First-principles data

With r2SCAN, we obtain for an O atom (bonded to 1 In and 2 Ga; 2.57 Å from the defect) at an O vacancy holding two H (charge 0; as two H on metals; the missing O was bonded to 3 In and 1 Ga; nearest metals In at 2.1 Å, Ga at 2.2 Å, In at 2.4 Å, In at 2.4 Å and Ga at 3.7 Å) in amorphous mixed oxide of indium, gallium and zinc in the atomic proportions 3:2:1 (remark: not checked against measurements; a learned potential made the glass; with the core hole its sign may differ) an O 1s XPS binding energy shift (initial-state approximation) referenced to the mean of all O sites in the defect-free film of -0.41 eV and an initial-state O 1s core-level shift (CLS) from the same atom's binding energy in the pristine structure of -0.36 eV.